{"formula": "NbCo3Si4", "sg": "R3", "xc": "r²SCAN", "volume [Å³/atom]": 12.2}
{"formula": "Fe6CoRh", "sg": "P-4m2", "xc": "PBEsol", "volume [Å³/atom]": 11.8}